VRh(100) surface in P4/mmm, No. 123; DFT (r2SCAN); surface energy σ: 2.7 J m⁻²
CrTi₂N₃(001) surface in Immm, No. 71; DFT (PBEsol); surface energy σ: 1.3 J m⁻²
P3O7 in Pnma, (100) surface; DFT (r2SCAN); surface energy σ: 0.1 J m⁻²
DyPtAu(102) surface in Pnma, No. 62; DFT (r2SCAN); surface energy σ: 1.3 J m⁻²